DFT results

When tetragonal Hf15 Li4 Mg1 N20 (space group P4/m) is calculated with DFT-r2SCAN, the optical transmission window width above the lowest-energy plasmon is 0.49 eV, the width of the hyperbolic energy window is 0.00 eV, the chroma in the L*a*b* color space is 42, the lightness index L* is 35, the CIELAB a* is 38 and the CIELAB b* is -18.

We ran r2SCAN+rVV10 on tetragonal As1 Cu1 H1 Sr1 (space group P4/nmm) and found that its optical transmission window width above the lowest-energy plasmon is 0.38 eV, its width of the hyperbolic energy window is 0.31 eV, its chroma in the L*a*b* color space is 6, its lightness index L* is 53, its CIELAB a* is -5 and its CIELAB b* is -2.

We ran DFT-r2SCAN on NaLi3Cu2Sn2 (space group I-42d) and found that its optical transmission window width above the lowest-energy plasmon is 0.42 eV, its width of the hyperbolic energy window is 0.00 eV, its chroma in the L*a*b* color space is 63, its lightness index L* is 51, its CIELAB a* is 60 and its CIELAB b* is -19.

We ran DFT-r2SCAN on monoclinic C1 N10 O6 Sc17 (space group C2/m) and found that its optical transmission window width above the lowest-energy plasmon is 0.40 eV, its chroma in the L*a*b* color space is 26, its CIELAB a* is 16, its minimum principal-axis plasma energy ħω_p,min is 3.92 eV, its ratio of the second-largest to the largest principal plasma energy is 0.82 and its integrated solar absorptance A_sol of an optically flat surface is 47 %.

When tetragonal Ba1 La1 O4 Pd2 (space group P4/mmm) is calculated with DFT-r2SCAN, the optical transmission window width above the lowest-energy plasmon is 0.00 eV, the width of the hyperbolic energy window is 0.99 eV, the chroma in the L*a*b* color space is 4, the lightness index L* is 52, the CIELAB a* is -1 and the CIELAB b* is 3.

We ran DFT-r2SCAN on monoclinic Mg1 N3 Zr2 (space group C2/c) and found that its optical transmission window width above the lowest-energy plasmon is 0.66 eV, its width of the hyperbolic energy window is 0.29 eV, its chroma in the L*a*b* color space is 33, its lightness index L* is 43, its CIELAB a* is 28 and its CIELAB b* is -18.

When tetragonal Ge1 Mg2 Pd2 Te1 (space group P-4m2) is calculated with r2SCAN+rVV10, the optical transmission window width above the lowest-energy plasmon is 0.00 eV, the width of the hyperbolic energy window is 0.00 eV, the chroma in the L*a*b* color space is 30, the lightness index L* is 60, the CIELAB a* is 30 and the CIELAB b* is 0.0.

We ran r2SCAN+rVV10 on orthorhombic Cu4 Ge4 Li1 Mg4 (space group Pmm2) and found that its optical transmission window width above the lowest-energy plasmon is 0.00 eV, its width of the hyperbolic energy window is 0.00 eV, its chroma in the L*a*b* color space is 19, its lightness index L* is 64, its CIELAB a* is -7 and its CIELAB b* is -18.

When Ba2SrC6F5 (space group P-6m2) is calculated with DFT-r2SCAN, the optical transmission window width above the lowest-energy plasmon is 1.43 eV, the width of the hyperbolic energy window is 1.88 eV, the chroma in the L*a*b* color space is 75, the lightness index L* is 60, the CIELAB a* is 34 and the CIELAB b* is 67.

We ran DFT-r2SCAN on rhombohedral Fe1 In1 O6 Sn2 (space group R3) and found that its optical transmission window width above the lowest-energy plasmon is 0.00 eV, its chroma in the L*a*b* color space is 15, its lightness index L* is 25, its CIELAB a* is 10, its CIELAB b* is -11 and its minimum principal-axis plasma energy ħω_p,min is 2.51 eV.

We ran DFT-r2SCAN on orthorhombic Ca1 Hf2 N4 Y1 (space group Imma) and found that its optical transmission window width above the lowest-energy plasmon is 0.92 eV, its width of the hyperbolic energy window is 0.00 eV, its chroma in the L*a*b* color space is 30, its lightness index L* is 33, its CIELAB a* is 1 and its CIELAB b* is -30.

We ran DFT-r2SCAN on cubic Al1 N8 Zr6 (space group Fm-3m) and found that its optical transmission window width above the lowest-energy plasmon is 0.26 eV, its width of the hyperbolic energy window is 0.00 eV, its chroma in the L*a*b* color space is 12, its lightness index L* is 39, its CIELAB a* is 1 and its CIELAB b* is -12.

When tetragonal O12 Sr4 Ta3 Ti1 (space group P4/mmm) is calculated with DFT-r2SCAN, the optical transmission window width above the lowest-energy plasmon is 2.71 eV, the width of the hyperbolic energy window is 0.00 eV, the chroma in the L*a*b* color space is 74, the lightness index L* is 41, the CIELAB a* is 65 and the CIELAB b* is 35.

We ran DFT-r2SCAN on rhombohedral N1 S1 Y2 (space group R-3m) and found that its optical transmission window width above the lowest-energy plasmon is 0.00 eV, its width of the hyperbolic energy window is 0.23 eV, its chroma in the L*a*b* color space is 46, its lightness index L* is 59, its CIELAB a* is 22 and its CIELAB b* is 40.

When cubic Ag1 Ba3 Bi4 O12 (space group Im-3m) is calculated with DFT-r2SCAN, the optical transmission window width above the lowest-energy plasmon is 0.70 eV, the width of the hyperbolic energy window is 0.00 eV, the chroma in the L*a*b* color space is 23, the lightness index L* is 27, the CIELAB a* is -4 and the CIELAB b* is -22.

When monoclinic N6 Nb1 Sc5 (space group C2/m) is calculated with DFT-r2SCAN, the optical transmission window width above the lowest-energy plasmon is 0.00 eV, the width of the hyperbolic energy window is 0.00 eV, the chroma in the L*a*b* color space is 17, the lightness index L* is 43, the CIELAB a* is -4 and the CIELAB b* is -17.

When Sr2LaY2Se4I2 (space group I4mm) is calculated with r2SCAN+rVV10, the optical transmission window width above the lowest-energy plasmon is 0.00 eV, the width of the hyperbolic energy window is 0.96 eV, the chroma in the L*a*b* color space is 32, the lightness index L* is 37, the CIELAB a* is 32 and the CIELAB b* is 4.

We ran DFT-r2SCAN on tetragonal Al1 Cu3 S4 (space group I-42m) and found that its optical transmission window width above the lowest-energy plasmon is 0.37 eV, its width of the hyperbolic energy window is 0.00 eV, its chroma in the L*a*b* color space is 9, its lightness index L* is 30, its CIELAB a* is 9 and its CIELAB b* is -1.

We ran DFT-r2SCAN on monoclinic N8 Sc3 Ta1 Zr3 (space group P2/m) and found that its optical transmission window width above the lowest-energy plasmon is 0.66 eV, its width of the hyperbolic energy window is 0.00 eV, its chroma in the L*a*b* color space is 20, its lightness index L* is 49, its CIELAB a* is -6 and its CIELAB b* is -19.

When CsYAgTe3 (space group Cmcm) is calculated with DFT-r2SCAN, the optical transmission window width above the lowest-energy plasmon is 0.00 eV, the width of the hyperbolic energy window is 0.42 eV, the chroma in the L*a*b* color space is 16, the lightness index L* is 48, the CIELAB a* is -3 and the CIELAB b* is -15.

We ran r2SCAN+rVV10 on rhombohedral C4 K3 S1 (space group R-3m) and found that its optical transmission window width above the lowest-energy plasmon is 1.55 eV, its width of the hyperbolic energy window is 0.47 eV, its chroma in the L*a*b* color space is 22, its lightness index L* is 23, its CIELAB a* is 17 and its CIELAB b* is -13.

We ran DFT-r2SCAN on rhombohedral Al3 Ca2 N21 Zr16 (space group R3m) and found that its optical transmission window width above the lowest-energy plasmon is 0.27 eV, its width of the hyperbolic energy window is 0.03 eV, its chroma in the L*a*b* color space is 57, its lightness index L* is 93, its CIELAB a* is -15 and its CIELAB b* is 55.

We ran DFT-r2SCAN on Cu7S3Cl4 (space group P3m1) and found that its optical transmission window width above the lowest-energy plasmon is 0.53 eV, its width of the hyperbolic energy window is 0.00 eV, its chroma in the L*a*b* color space is 4, its lightness index L* is 29, its CIELAB a* is 3 and its CIELAB b* is -3.

We ran r2SCAN+rVV10 on rhombohedral Ca2 Hf1 N2 (space group R-3m) and found that its optical transmission window width above the lowest-energy plasmon is 0.00 eV, its width of the hyperbolic energy window is 0.69 eV, its chroma in the L*a*b* color space is 24, its lightness index L* is 60, its CIELAB a* is 18 and its CIELAB b* is 16.

When tetragonal Mg1 N4 Ti2 Zr1 (space group P4/mmm) is calculated with DFT-r2SCAN, the optical transmission window width above the lowest-energy plasmon is 0.00 eV, the width of the hyperbolic energy window is 0.00 eV, the chroma in the L*a*b* color space is 16, the lightness index L* is 47, the CIELAB a* is -7 and the CIELAB b* is -15.

We ran DFT-r2SCAN on NaAs (space group Immm) and found that its optical transmission window width above the lowest-energy plasmon is 0.11 eV, its width of the hyperbolic energy window is 3.43 eV, its chroma in the L*a*b* color space is 3, its lightness index L* is 75, its CIELAB a* is 1 and its CIELAB b* is 3.

We ran DFT-r2SCAN on cubic Ga1 Li2 Mg1 (space group F-43m) and found that its optical transmission window width above the lowest-energy plasmon is 0.24 eV, its width of the hyperbolic energy window is 0.00 eV, its chroma in the L*a*b* color space is 31, its lightness index L* is 70, its CIELAB a* is -14 and its CIELAB b* is -28.

When monoclinic S8 Se1 Ta3 (space group P2_1/m) is calculated with DFT-r2SCAN, the optical transmission window width above the lowest-energy plasmon is 0.00 eV, the width of the hyperbolic energy window is 0.56 eV, the chroma in the L*a*b* color space is 5, the lightness index L* is 68, the CIELAB a* is 0.00 and the CIELAB b* is 5.

When cubic Ca1 N1 O3 Sc3 (space group Pm-3m) is calculated with DFT-r2SCAN, the optical transmission window width above the lowest-energy plasmon is 1.71 eV, the width of the hyperbolic energy window is 0.00 eV, the chroma in the L*a*b* color space is 76, the lightness index L* is 89, the CIELAB a* is -8 and the CIELAB b* is 76.

When tetragonal As4 Cs1 Na2 (space group P4/mmm) is calculated with DFT-r2SCAN, the optical transmission window width above the lowest-energy plasmon is 0.09 eV, the width of the hyperbolic energy window is 3.41 eV, the chroma in the L*a*b* color space is 1, the lightness index L* is 86, the CIELAB a* is 0.00 and the CIELAB b* is 0.0.

When tetragonal Cs2 Cu5 Na1 Se6 (space group P-4m2) is calculated with DFT-r2SCAN, the optical transmission window width above the lowest-energy plasmon is 0.00 eV, the width of the hyperbolic energy window is 0.00 eV, the chroma in the L*a*b* color space is 32, the lightness index L* is 35, the CIELAB a* is 31 and the CIELAB b* is -5.

When Nb2ON2F (space group Fmmm) is calculated with DFT-r2SCAN, the optical transmission window width above the lowest-energy plasmon is 0.00 eV, the width of the hyperbolic energy window is 1.21 eV, the chroma in the L*a*b* color space is 8, the lightness index L* is 51, the CIELAB a* is -1 and the CIELAB b* is -8.